Simulation summary

| crystal | space group | functional | remark | energy relative to the P-31c ordering [meV atom⁻¹] |
|---|---|---|---|---|
| AlCaF6Li | P312 | WC | doubtful: it includes the strain energy of another functional's geometry | 0.639 |
| BaF6GaLi | P312 | PET-MAD-S 1.6 (machine-learned potential) | - | 0.135 |